Calculated properties

r2SCAN+rVV10 run on otherwise clean Ge(001)-2×1 with in-plane strain ε∥ = −1.5%, reaction SiH2* → SiH* + H* (decomposition of an adsorbed fragment; the group's H moves to a surface Ge atom that is bonded to its site) bridging neighbouring atoms of two dimers in one row (Ge and Ge), surface supercell of 2.48 nm² finished: d(H-Ge) of the new bond, product = 1.54 Å
r2SCAN+rVV10 run on otherwise H-passivated Si(001)-2×1 surface with Ge as the topmost atomic layer, reaction C(CH3)3* → H* + CH2C(CH3)2(g) (β-hydride elimination; the group's β H atom goes to the Ge atom that bore the alkyl) at the two atoms of one dimer (Ge-C(CH3)3 and Ge-H), surface supercell of 2.36 nm² finished: d(H-Ge) of the new bond, product = 1.54 Å